DFT results

[rev-vdW-DF2] Y_1 on clean RuAl(110) (remark: the same calculation in r2SCAN+rVV10 missed its lab check on barriers): ΔE_hop, easy direction = 0.534 eV, hopping barrier in the direction with the second-lowest diffusion barrier = 0.800 eV
[ωB97M-V//r2SCAN+rVV10] WF6 adsorbed on bare InAs(110), coverage 0.64 per nm², intact (remark: the same calculation in r2SCAN+rVV10 missed its lab check): adsorption energy (negative if bound) = -0.61 eV